Within HSE06 hybrid DFT, an As–Mg defect pair (As_Si–Mg_Si) in 4H-SiC (4H polytype, charge 0, spin 1/2, on the quasi-cubic site of Si and the quasi-cubic site of Si, about C1 symmetry, nucleus: Si with 4 C at 1.85 to 1.89 Å, 1.85 Å from the atom with the most spin, the higher in isotropic coupling's size of 2 such) (remark: the isotropic part lacks core polarization) is found to have a ²⁹Si A-tensor principal component of least magnitude of 29.7 MHz, a ²⁹Si principal hyperfine coupling constant (intermediate in magnitude) of 29.9 MHz and a largest-magnitude principal value of the ²⁹Si hyperfine tensor of 31.4 MHz.
The reaction O-H* + SiH2Cl2 → O-SiH2Cl* + HCl (first ligand exchange) on hydroxylated monoclinic ZrO2(-111), with 4.5 bridging OH per nm² (1.33 nm² cell) was studied in r²SCAN+rVV10 (remark: the saddle covers only part of the step), where its zero-point vibrational energy (ZPVE) correction to the barrier height, measured from the adsorbed state equals -0.05 eV and its change in the transition-state energy on including ZPE, versus separated reactants equals 0.02 eV.
Within G0W0@ωB97X-D3(BJ)//ωB97X-D3(BJ), gaseous WF3(NH2) (name: amidotrifluorotungsten) (remark: not checked against measurements) is found to have an ionisation energy of occupied level 1, counted from the highest, degenerate levels grouped of 8.7 eV, an ionisation energy of occupied level 2, counted from the highest, degenerate levels grouped of 11.7 eV, an ionisation energy of occupied level 3, counted from the highest, degenerate levels grouped of 14.3 eV, an ionisation energy of occupied level 4, counted from the highest, degenerate levels grouped of 14.7 eV, an ionisation energy of occupied level 5, counted from the highest, degenerate levels grouped of 15.5 eV and an ionisation energy of occupied level 6, counted from the highest, degenerate levels grouped of 15.8 eV.
An O atom (bonded to 3 In at 2.08 to 2.21 Å) in amorphous In-Ga-Zn-O (In:Ga:Zn = 3:2:1) (defect-free, quenched sample 4) was studied in LAK on r²SCAN geometries (remark: such values missed their lab check; a learned potential made the glass), where its ¹⁷O quadrupolar coupling constant C_Q equals 5.14 MHz.
Within optB86b-vdW on r²SCAN geometries, Ca diffusion by exchange with a vacancy in orthorhombic RhSi (Pnma) (on Si's site, paired with a vacancy of Si, axes b < a < c) (remark: not checked against measurements; an upper bound; activation energies built on it missed their lab check) is found to have an Em along [010] of 1.93 eV, an upper-bound activation energy for migration in three dimensions of 2.61 eV and a highest saddle-point energy for solute jumps, relative to the most stable solute–vacancy pair of 0.56 eV.
Within HSE06 on r²SCAN geometries, an O atom (bonded to 2 In, 1 Ga and 1 Zn; 3.38 Å from the defect) at interstitial H (charge +1; as a hydroxyl; nearest metals Ga at 2.4 Å, Zn at 2.6 Å, Zn at 2.7 Å, In at 2.7 Å and Ga at 3.0 Å) in amorphous In-Ga-Zn-O (In:Ga:Zn = 2:1:3) (remark: such values missed their lab check; a learned potential made the glass) is found to have a ¹⁷O quadrupolar coupling constant C_Q of 2.96 MHz.
Within ωB97M-V//ωB97X-D3(BJ), gaseous Co(CO)2(NO)(OH2) (name: aquadicarbonyl(nitrosyl)cobalt) (remark: spin-contaminated) is found to have a cation relaxation energy (E_relaxed − E_neutral geometry) of -0.69 eV.
the product complex of the gas-phase ligand exchange MoCl4 + GeH4 → MoHCl3 + GeH3Cl (triplet) was studied in PW6B95-D3(BJ)//ωB97X-D3(BJ) (remark: not checked against measurements), where its enthalpy minus the summed enthalpies of the isolated reactants, all at 298 K equals 22.7 kJ/mol.
SiMe2(NMe2)2 adsorbed on hydroxylated monoclinic HfO2(001), with 7.6 bridging OH per nm² (coverage 0.95 per nm², intact) was studied in RPBE-D3//r²SCAN+rVV10 (remark: not checked against measurements), where its ΔE_ads (negative means binding) equals -1.06 eV.
Within HSE06 on r²SCAN geometries, an O atom (neighbours Zn at 1.88 Å (which has 3 O), Zn at 1.90 Å (4 O), Zn at 1.92 Å (4 O); 3.35 Å from the defect) at an O vacancy (charge 0; the missing O was bonded to 4 Zn; nearest metals Zn at 1.6 Å, Zn at 1.7 Å, Zn at 1.8 Å, Zn at 2.0 Å and Zn at 3.4 Å) in amorphous In-Zn oxide (In:Zn = 1:5) (remark: such values missed their lab check; a learned potential made the glass) is found to have a ¹⁷O quadrupolar coupling constant C_Q of 4.41 MHz and an electric field gradient asymmetry parameter of 0.23.
Within HSE06-D3(BJ)//r²SCAN+rVV10, the reaction C3H7* → H* + C3H6(g) (β-hydride elimination; the group's β H atom goes to a surface Ge atom that is two bonds from its site) at the two atoms of one dimer (Ge-C3H7 and Ge-H) on Si(001)-2×1 topped by a layer of Ge and otherwise clean (2.36 nm² cell) (remark: a state with two lone dangling bonds may have a lower, spin-polarized form; its k-points omit Γ, so the gap may be too wide) is found to have a calculated thin-slab band gap including surface states after the reaction and removal of any gaseous product of 1.15 eV, an energy of the slab's highest occupied state with respect to vacuum after reaction and desorption of any gaseous byproduct of -5.34 eV and a post-reaction slab LUMO (vs. vacuum, any volatile product removed) of -4.19 eV.
Within r2SCAN meta-GGA, a Zn atom (bonded to 4 O; 3.66 Å from the defect) at an O vacancy (charge +2; the missing O was bonded to 2 Ga and 2 Zn; nearest metals Ga at 1.8 Å, Ga at 2.0 Å, Zn at 2.1 Å, Zn at 2.6 Å and Zn at 3.4 Å) in amorphous Ga-Zn mixed oxide with a molar Ga-to-Zn ratio of 1:1 (remark: such values missed their lab check; a learned potential made the glass) is found to have a ⁶⁷Zn quadrupole coupling constant (C_Q) of 40.2 MHz and an electric field gradient asymmetry parameter of 0.28.
Within r²SCAN+rVV10, the ligand transfer F* + Zn(CH3)2 → CH3* + ZnF(CH3), which hands CH3 to a top Hf atom (originally bonded to 6 F) on HfF4(100) (1.52 nm² cell) (remark: not checked against measurements) is found to have a pre-reaction adsorption energy, negative for a bound state of -0.87 eV, an energy of reaction between the separated reactants and the separated products of 1.17 eV, a reaction energy from the separated reactants to the adsorbed products, before desorption of -0.84 eV and an energy of the desorbed gaseous product relative to its adsorbed state of 2.02 eV.
Within TASK, N on O's site with added F near the interface of amorphous SiO2 on amorphous InGaZnO4 (1.3 Å into the amorphous InGaZnO4 from interface 1) (remark: one site in one model; a metastable level in HSE06; the glass itself may hold the carrier; its depth differs with its charge; the same calculation in HSE06 missed its lab check) is found to have a (-1/-2) charge transition level above the VBM of amorphous InGaZnO₄ of 1.58 eV.
Within HSE06 hybrid DFT, Mn on Ti's site in anatase TiO2 (I41/amd) (charge 0, spin 3/2, about D2d symmetry, nucleus: O with 1 Mn at 1.89 Å and 2 Ti at 1.94 to 1.95 Å, 1.89 Å from the atom with the most spin, mean of 2 alike) is found to have an a_iso(¹⁷O) of 0.11 MHz, a uniaxial hyperfine constant b of the oxygen-17 nucleus (A∥ = a + 2b) of 3.52 MHz, a ¹⁷O nuclear quadrupole coupling e²Qq/h of 3.13 MHz, an asymmetry parameter η of 0.84, an atomic spin population (Voronoi partitioning) of 0.000 electrons and an atomic p spin population ρp (PAW sphere) of -0.008 electrons.
Within PBEsol ΔSCF on r²SCAN+rVV10 geometries, a Cl atom (bonded to 2 Zn of the surface; Cl-surface Zn 2.20 to 2.52 Å) of the adsorbed product of the step TiCl3* → TiCl2* + Cl* (earlier: TiCl4 dissociates at its bond to Cl) on bare wurtzite ZnO(10-10) (coverage 0.75 per nm²) (remark: its lab check passed, but had no case like this; the product may have lower forms) is found to have a binding energy Eb of the chlorine 2p3/2 level with respect to the vacuum level of the surface without adsorbates (calibrated to one measured line) of 203.92 eV.